When cleavage fracture on (110) planes in TaN in Fm-3m (a cut that shares one atomic plane's atoms between the two sides, with N outermost on one side and Ta on the other, reconstructed in a cell of 3.11 × 8.79 Å) is calculated with r²SCAN+rVV10 on r²SCAN geometries (remark: not checked against measurements; in r2SCAN the structure is unstable, or nearly so, even before it's strained; may depend on the slab's thickness; r2SCAN probably overstates the clean faces' magnetism; the clean faces are a reconstruction, which may need heat to form; the slab may have begun to change phase, so it may depend on the thickness; the slab has begun to turn into another phase), the relaxed work of separation (both faces together, for the lowest structure found in r2SCAN) is 2.91 J/m².

We ran ωB97M-V//r²SCAN+rVV10 on the reaction H2O(g) → OH* + H* (dissociative adsorption; OH goes to the In atom and H to the Sb atom) at two bonded surface atoms (bare In and bare Sb) on clean InSb(110) (1.80 nm² cell) (remark: r2SCAN+rVV10 missed its lab check on barriers) and found that its activation barrier (from the adsorbed state) is 1.82 eV, its transition-state energy (relative to the separated reactants) is 1.09 eV and its reverse barrier is 0.70 eV.